Within r2SCAN, Li2PtH6 in Fm-3m is found to have a Bader charge of H of -0.28 e. LiPt2H7 in I4/mmm was studied in r2SCAN, where its Bader charge of H equals -0.12 e.